DFT results

Calculations on a W dopant on a Nb site in TaNbC2 (R-3m) (1 in 7) with DFT-r2SCAN yield a cell length a of 3.159 Å, a lattice constant c of 15.47 Å, a mean dopant–neighbour distance over the 6 closest atoms of 2.231 Å and a relative variation of the volume per atom of -0.549 %. Calculations on F substituting for O (next to 2 Mg and 4 Zn) in MgZnO2 (Pmmn) (under -2% of biaxial strain in the (010) plane, 1 in 16) with DFT-PBEsol yield a cell length a of 2.948 Å, a length of lattice vector b of 4.407 Å, a lattice constant c of 5.867 Å, a mean dopant–neighbour distance over the 6 closest atoms of 2.214 Å and a relative variation of the volume per atom of 1.965 %.